r2SCAN run on Pb at the fcc Cu Σ5 (210)[001] symmetric tilt GB, 1 solute atom per 0.86 nm² (remark: not checked against measurements) finished: surface segregation energy from a substitutional site in bulk Cu, solute at its most stable site on either fracture surface (negative if bound) = -2.69 eV
r2SCAN run on Zr at the Cu(111)/TaN(0001) coincidence interface with Ta-terminated WC-type TaN, 1 solute per 0.66 nm², 4:3 surface unit cell match, twist angle 30°, TaN strain -0.6% and -0.6% (remark: not checked against measurements; an idealized interface, with no sites tried inside the TaN; the host has moments that may be an artifact; the conductor would break within itself first) finished: ΔE_seg^s, bulk Cu substitutional site → TaN fracture surface (negative if segregation is favored) = -0.68 eV
r2SCAN run on Si at the Cu/TiN coincidence phase boundary with (111) planes facing each other and Ti-terminated TiN, 1 solute per 0.66 nm², 4:3 surface unit cell match, twist angle 30°, TiN strain -2.4% and -2.4% (remark: not checked against measurements; an idealized interface, with no sites tried inside the TiN; the conductor would break within itself first) finished: ΔE_seg^s, bulk Cu substitutional site → TiN fracture surface (negative if segregation is favored) = -0.02 eV
r2SCAN run on Al at the Cu(111)‖3C-SiC(111) coincidence interface, SiC being Si-terminated, 1 solute per 0.72 nm², 13:9 surface unit cell match, twist angle 13.9°, SiC strain -1.4% and -1.4% (remark: not checked against measurements; an idealized interface, with no sites tried inside the SiC; the conductor would break within itself first) finished: surface segregation energy, substitutional solute in bulk Cu to the Cu fracture surface, negative if bound = -0.17 eV